Calculated properties

Ho3CuSiS7 in P63 by r2SCAN => maximum e_33 over all directions 1.65 C/m2, max. longitudinal piezo coefficient d 36.3 pC/N, maximum shear piezoelectric charge constant 40.0 pC/N, magnitude of the piezoelectric charge constant under hydrostatic pressure 9.0 pC/N, highest longitudinal piezoelectric coefficient g 166 mV m/N, maximum thickness-mode electromechanical coupling coefficient k_t² 17.2 %